DFT results

At the r²SCAN level, La7Pt2In2 (Imm2) shows a field gradient Vzz (Pt) of 29.2 ×10²¹ V/m² and a field gradient's asymmetry (Pt) of 0.65.

According to r²SCAN, CuNi (P63/mmc) has a Neel temperature of 153 K, a fastest magnon speed of 33 km/s and a slowest magnon speed of 8.2 km/s.